Simulation summary

HSE06 ΔSCF on r2SCAN+rVV10 geometries run on SiO2(101) (α-cristobalite, single SiOH: 4.9 nm⁻²), N atom (in C10H23MoN3; bonded to C and Mo; accepting an H bond from O; one of 2 alike) of the adsorbed product of the step O-Mo(NtBu)2(NMe2)* + O → O-Mo(NtBu)2(NMeCH2)* + OH (earlier: Mo(NtBu)2(NMe2)2 binds at O-H and loses NMe2 as HNMe2), θ = 0.61 nm⁻² (remark: its lab check passed, but had no case like this; the product may have lower forms) finished: core-level N 1s binding energy (from the vacuum level of the adsorbate-free surface, calibrated to one measured line) = 402.65 eV
r2SCAN run on m-hafnium oxide, copper substitutional on hafnium (Cu_{Hf}), M_tot = 2 μ_B at q = -1, M_tot = 1 μ_B at q = -2, metastable state at q = -1 (remark: such values missed their lab check) finished: relaxation energy (charge -2, from the geometry of charge -1) = 1.09 eV
rev-vdW-DF2 run on the reaction SiBrCl2* → SiCl2* + Br* on Si-terminated C54-TiSi2(111) (remark: this method missed its lab check) finished: activation barrier from the adsorbed reactant = 0.12 eV
RPA+rSE@PBEsol//r2SCAN+rVV10 run on H2O on the bare p(2×2)-reconstructed Si(100) surface with buckled dimers, molecular adsorption, coverage 0.85 nm⁻² (remark: the same calculation in CCSD(T)-corrected RPA+rSE missed its lab check) finished: adsorption energy (negative if bound) = -0.83 eV
r2SCAN run on amorphous InGaZnO4 (cooled at 3 K/ps), O atom (bonded to 1 Ga and 3 Zn; 3.70 Å from the defect) at an O vacancy (charge 0; the missing O was bonded to 1 Ga and 2 Zn; nearest metals Zn at 1.5 Å, Ga at 1.7 Å, Zn at 1.9 Å, Zn at 3.2 Å and Zn at 3.5 Å) (remark: not checked against measurements; a learned potential made the glass; with the core hole its sign may differ) finished: initial-state O 1s binding-energy shift (relative to its element's mean in the defect-free film) = 0.58 eV, initial-state O 1s binding-energy shift (relative to the same atom without the defect) = -0.01 eV
PBE0-D3(BJ) on r2SCAN+rVV10 geometries run on porous organosilica glass (SiCOH) with Me/Si = 2/3 (simulation cell: Si27C18O45H54), one Ar atom, lowest-energy solute site in one amorphous cell, centred 2.88 Å from the nearest atom of the solute-free host, minimum solute–host separation r(Ar–H) = 3.01 Å (remark: not checked against measurements; the glass is a bond-switching model) finished: solution energy (from the free gas, negative if bound) = -0.19 eV
optB88-vdW//rev-vdW-DF2 run on SiO* on Ru(10-15) (remark: the same calculation in rev-vdW-DF2 missed its lab check) finished: adsorption energy (negative if bound) = -4.00 eV, formation energy (against H2O(g), SiH4(g) and H2(g)) = -2.78 eV
one-shot HSE06 on r2SCAN+rVV10 orbitals and geometries run on t-ZrO2 (112) slab in vacuum (P42/nmc, 5 cation layers), indices based on a 3.6 × 3.6 × 5.2 Å unit cell, bare surfaces, symmetry preserved (remark: this method missed its lab check; keeps its phase only while its symmetry is held; the k-mesh can miss a band edge) finished: ionisation energy (from the bulk band edge, mean of both faces) = 7.26 eV
RPBE on rescaled r2SCAN geometries run on molybdenum in Im-3m, #229, self-supporting film (orientation (100), thickness 1.73 nm), 11 ML thick (remark: not checked against measurements) finished: excess energy over the bulk crystal (0 K) = 0.346 eV/atom, excess energy per nominal surface area (0 K) = 3.02 J/m²
RPBE//rev-vdW-DF2 run on the reaction Al(N(CH3)2)2F* → Al(N(CH3)2)F* + N(CH3)2* on Al/Co-terminated CoAl(110) (remark: this method puts whole depositions too far uphill) finished: reaction energy (each species adsorbed separately) = 0.19 eV
PBEsol at r2SCAN's lattice run on zinc oxide, nitrogen at an interstitial site (N_{i}), Cs geometry, charge q = 0 finished: bond length N-O (at the defect) = 1.363 Å